Computed values

* MoN (P63/mmc), K substituting for Mo (site 1 of 2), 1 in 16: r2SCAN+SOC mean density of states in a window of roughly ±0.4 eV centred on EF 0.368 states/eV per atom
* AuFe₂Hf₅ (I4/mcm, #140): rev-vdW-DF2 mean density of states in a window of roughly ±0.4 eV centred on EF 0.875 states/eV per atom
* Ni₅Ir (P-62m, #189), neutral Ni-on-Ir antisite (Ni_Ir), supercell size: 36 atoms: PBEsol mean density of states in a window of roughly ±0.4 eV centred on EF 1.557 states/eV per atom, electron spin polarization in an energy window around EF -47.44 %, maximum local spin moment 0.748 μ_B
* BiAgPd₆ (P4/mmm, #123), neutral vacant Bi site (Va_Bi), supercell size: 32 atoms: r2SCAN mean density of states in a window of roughly ±0.4 eV centred on EF 0.847 states/eV per atom
* ScCu9Al2 (C2/m), neutral Cu-on-Al antisite, 36-atom cell: mBEEF mean density of states in a window of roughly ±0.4 eV centred on EF 0.443 states/eV per atom
* Cu₂PbBaTe₄ (Imma, #74): r2SCAN+SOC mean density of states in a window of roughly ±0.4 eV centred on EF 0.221 states/eV per atom
* RhLa₆Te₂ (P-62m, #189), Br dopant on a Te site (Br_Te), 25% Br-doped: PBEsol mean density of states in a window of roughly ±0.4 eV centred on EF 0.969 states/eV per atom
* GaZnIr₂ (Fm-3m, #225), neutral vacant Ir site (Va_Ir), supercell size: 32 atoms: HSE06 mean density of states in a window of roughly ±0.4 eV centred on EF 0.247 states/eV per atom
* Sn₃PdSr₂ (Fmmm, #69): r2SCAN mean density of states in a window of roughly ±0.4 eV centred on EF 0.419 states/eV per atom
* bcc gold, substitutional Sn atom (Sn_Au), on 1 of 54 sublattice sites: optB88-vdW mean density of states in a window of roughly ±0.4 eV centred on EF 0.314 states/eV per atom
* 1T-NbS2 (P-3m1), Mg substituting for Nb, 11.1% Mg: GFN1-xTB (tight binding) (remark: doubtful: it relaxed to a cell whose proportions differ from the given one's by over 8%) mean density of states in a window of roughly ±0.4 eV centred on EF 0.925 states/eV per atom
* ZnCo₂Si (Cmmm, #65): r2SCAN+rVV10 mean density of states in a window of roughly ±0.4 eV centred on EF 0.477 states/eV per atom
* AlTi₂C MAX phase (P6₃/mmc, #194), Sb dopant on a Ti site (Sb_Ti), on 1 of 16 sublattice sites: PBEsol mean density of states in a window of roughly ±0.4 eV centred on EF 0.403 states/eV per atom
* Cu₄AuGd (F-43m, #216): PBEsol+U mean density of states in a window of roughly ±0.4 eV centred on EF 0.457 states/eV per atom, electron spin polarization in an energy window around EF -3.62 %, maximum local spin moment 6.914 μ_B
* IrTiSr (P4/nmm, #129), vanadium dopant on a Ti site, on 1 of 8 sublattice sites: LDA mean density of states in a window of roughly ±0.4 eV centred on EF 0.933 states/eV per atom
* Y₃Ca₂S₆ (C2/m, #12), Cl dopant on a S site (Cl_S) (site 2 of 2), on 1 of 18 sublattice sites: PBEsol mean density of states in a window of roughly ±0.4 eV centred on EF 0.281 states/eV per atom
* Ga₂RuCa (Pnma, #62): HISS mean density of states in a window of roughly ±0.4 eV centred on EF 0.368 states/eV per atom
* CrNi7 (P-6m2): r2SCAN mean density of states in a window of roughly ±0.4 eV centred on EF 1.304 states/eV per atom, electron spin polarization in an energy window around EF -32.24 %, maximum local spin moment 2.662 μ_B
* V₂TaSi₆ (C222, #21): r2SCAN+SOC mean density of states in a window of roughly ±0.4 eV centred on EF 0.379 states/eV per atom
* CuTaTi (P4/nmm, #129), neutral vacant Ti site (Va_Ti), supercell size: 24 atoms: HSE06 mean density of states in a window of roughly ±0.4 eV centred on EF 0.719 states/eV per atom
* CuPt₂Mo₄Nb (P-4m2, #115): rev-vdW-DF2 mean density of states in a window of roughly ±0.4 eV centred on EF 0.768 states/eV per atom
* Ni₇Co₅Fe₄ (P2/m, #10): PBEsol mean density of states in a window of roughly ±0.4 eV centred on EF 0.925 states/eV per atom, electron spin polarization in an energy window around EF -45.04 %, maximum local spin moment 2.735 μ_B
* Ru₂Si (C2/m, #12): rMS-RPBEl mean density of states in a window of roughly ±0.4 eV centred on EF 0.636 states/eV per atom
* ordered Hf₀.₅Zr₀.₂₅Ti₀.₂₅PdGe₂ (I4mm, #107): vdW-DF mean density of states in a window of roughly ±0.4 eV centred on EF 0.560 states/eV per atom
* purple plague (AuAl2) (Fm-3m), Pb substituting for Au, 1 in 16: r2SCAN+rVV10 (remark: doubtful) mean density of states in a window of roughly ±0.4 eV centred on EF 0.279 states/eV per atom
* Cu₂CaSb₂O₄Se₂ (C2/m, #12): r2SCAN mean density of states in a window of roughly ±0.4 eV centred on EF 0.343 states/eV per atom
* Y2Sn3Sb (I41/amd), Ge substituting for Sn (12-fold site), 1 in 12: PBEsol mean density of states in a window of roughly ±0.4 eV centred on EF 0.373 states/eV per atom
* WRh5 (P-62m), neutral Rh-on-W antisite, 36-atom cell: optB86b-vdW mean density of states in a window of roughly ±0.4 eV centred on EF 1.129 states/eV per atom
* MoW₃V₃ (P-1, #2): HISS mean density of states in a window of roughly ±0.4 eV centred on EF 0.603 states/eV per atom
* RuNbTa₂ (Fm-3m, #225), neutral vacant Ta site (Va_Ta), supercell size: 32 atoms: rev-vdW-DF2 mean density of states in a window of roughly ±0.4 eV centred on EF 0.773 states/eV per atom
* ZnCu₃ (P6₃/mmc, #194), Au dopant on a Zn site (Au_Zn), on 1 of 6 sublattice sites: BEEF-vdW mean density of states in a window of roughly ±0.4 eV centred on EF 0.262 states/eV per atom
* TiCr2 (Fd-3m), Sb substituting for Ti, 1 in 8: HSE06 mean density of states in a window of roughly ±0.4 eV centred on EF 0.386 states/eV per atom